Formula; Symmetry; Method; Result
Tl2AgBS3; R3, #146; r2SCAN+rVV10; "D_calc 5.63 g cm⁻³; energy relative to competing phases 72 meV per atom; cohesive energy Ec 3.71 eV atom⁻¹"
K2Ti(BO3)2; P-3m1, #164; r2SCAN+rVV10; calculated Eg (direct) 2.47 eV
Sr3Sb2O8; R-3m, #166; r2SCAN meta-GGA; calculated Eg (direct) 3.44 eV
Pb2PtI6; P2_1/c, #14; r2SCAN meta-GGA; calculated Eg (direct) 1.76 eV